rearranged form of bare β-Si3N4(0001), one impact of a neutral 50 eV Ar atom, incident along the normal, aimed at a point 0.1 Å from the middle of the widest gap between the top atoms, on a line that passes 0.24 Å from N 1.7 Å below the top and 1.54 Å from Si 1.9 Å below the top, slab at 0 K / r2SCAN molecular dynamics (remark: the slab is thin for this impact; one trajectory, not a mean) / final kinetic energy E_k of the atoms left behind after a 299 fs simulation 3.36 eV / ΔPE at the last time step (299 fs) 16.01 eV / energy dissipated by the damping representing the surrounding solid by the end of the 299 fs run 26.23 eV
α-quartz SiO2(0001) with 9.7 geminal silanols per nm², after adding 5.6 HF per nm², one impact of a neutral 25 eV Ar atom, incident along the normal, aimed at a point 0.1 Å from the highest Si atom, on a line that passes 0.63 Å from O 3.1 Å above the top and 0.63 Å from H 2.6 Å above the top, slab at 0 K / r2SCAN molecular dynamics (remark: the total energy wasn't well conserved; one trajectory, not a mean) / final kinetic energy E_k of the atoms left behind after a 426 fs simulation 4.61 eV / ΔPE at the last time step (426 fs) 8.71 eV / energy dissipated by the damping representing the surrounding solid by the end of the 426 fs run 11.39 eV